Simulation summary

Sr2PtZn [No. 38]; DFT (r2SCAN); density of electronic states g(E) within roughly 0.2 eV on either side of the Fermi level: 0.522 states/eV per atom; mean Fermi velocity ⟨vF⟩: 4.963 10⁵ m/s; direction-averaged ωp: 3.750 eV; ⟨ρλ⟩ (orientational average): 20.95 10⁻¹⁶ Ω m²; total-energy difference E − E_R3m: 16.49 meV atom⁻¹